DFT results

FrRuCl6 in R-3 by HSE12 (remark: not the ground state) → net moment 0.4 μB/atom
Ba2RuInO6 in No. 225 by PBEsol+SOC (remark: not the ground state) → net moment 0.3 μB/atom
MnRuZn4 in No. 123 by HSEsol (remark: doubtful: it relaxed to a cell whose proportions differ from the given one's by over 8%) → net moment 0.8 μB/atom
HfMnAuRh in No. 216 by LDA → net moment 1.0 μB/atom
spinel Ni2GeO4 by HSE12s → net moment 0.6 μB/atom
NbFe2Ga in No. 225, fixed VFe2Ga cell by PBEsol → net moment 0.0 μB/atom
Fe2Co in No. 139 by r²SCAN+rVV10 → net moment 2.5 μB/atom
VWSe3Te in No. 156, fixed NbWSe3Te cell by r²SCAN+D3(BJ) → net moment 0.2 μB/atom